DFT results

With r2SCAN + SOC, we obtain for monoclinic Na₂HgIn₂Br₆ in C2/m, monoclinic a valence spin splitting of 0.00 meV, a valence spin splitting coefficient α of 0.00 eV Å, a conduction spin splitting of 0.00 meV and a conduction spin splitting coefficient α of 0.00 eV Å.

With DFT-r2SCAN, we obtain for rhombohedral La₃MgAl₈ in R3m, rhombohedral an interband ε2 (3 eV) of 15 and an interband ε2 (5 eV) of 6.6.

Calculations on La3Ni7Ag2 in R-3m with DFT-r2SCAN yield a mean Bader charge (La) of 1.28 e, a mean Bader charge (Ni) of -0.44 e and a mean Bader charge (Ag) of -0.39 e.

With DFT-r2SCAN, we obtain for monoclinic Sr₂SnO(PO₄)₂ in C2/c, monoclinic an electrons per atom (filled shells, Sn 5s) of 0.7, a band centre from the valence band top (filled shells, Sn 5s) of -7.19 eV, an electrons per atom (filled shells, Sn 5p) of 0.9, a band centre from the valence band top (filled shells, Sn 5p) of -4.75 eV, an electrons per atom (filled shells, P 3p) of 1.1 and a band centre from the valence band top (filled shells, P 3p) of -4.77 eV.

With DFT-r2SCAN, we obtain for tetragonal Ba₂AgAl₄Ge₃ in P4̄m2, tetragonal a volume of 23 Å³ per atom.

With DFT-r2SCAN, we obtain for monoclinic Fe₂Co₃Ni₄ in C2/m, monoclinic a formation energy of 0.0 eV per atom.

With DFT-r2SCAN, we obtain for tetragonal MgZr₂TiC in P4/mmm, tetragonal (remark: metallic, and in good metals electrons carry most of the heat) an electronic thermal conductivity by Wiedemann Franz at 300 K of 20 W/(m K), a bulk over shear modulus of 1.41, a longitudinal sound speed of 7.05 km/s, a transverse sound speed of 4.26 km/s, a mean sound speed of 4.70 km/s, a Debye temperature of 534 K and a minimum lattice thermal conductivity of 1.3 W/(m K).

Calculations on rhombohedral FrRhF₆ in R3̄, rhombohedral with DFT-HSE06 yield a calculated least direct gap of 2.06 eV.

Calculations on tetragonal Y₂AuSi₂ in P4/mbm, tetragonal with DFT-r2SCAN yield a calculated band gap with spin-orbit coupling of 0.00 eV.

With DFT-r2SCAN, we obtain for Pd7Ge2Bi in I4/mmm a mean Bader basin volume (Pd) of 17.4 Å³, a mean Bader basin volume (Ge) of 12.8 Å³ and a mean Bader basin volume (Bi) of 19.5 Å³.

Calculations on triclinic C₇H₉N₃O₄ in P1̄, triclinic with DFT-HSE06 yield a calculated least direct gap of 3.02 eV and a calculated band gap with spin-orbit coupling of 2.84 eV.

With DFT-r2SCAN, we obtain for LaAg3Ga3 in P21/m an interband ε2 (3 eV) of 13 and an interband ε2 (5 eV) of 6.3.